DFT results

We ran r2SCAN+rVV10 on a shorted capacitor of polar (Pca21) Hf0.5Zr0.5O2 (001) between W(110) electrodes (8 cation planes thick, ordered alloy, bcc W strained to fit the film, abrupt single-domain model, polarization counted from cubic fluorite, with Ti in place of all the outermost cations at its top interface) (remark: not checked against measurements; such voltages were far off in lab checks, mostly with the wrong sign) and found that its V$_{bi}$ at D = 0 (top electron barrier minus bottom) is 0.15 V.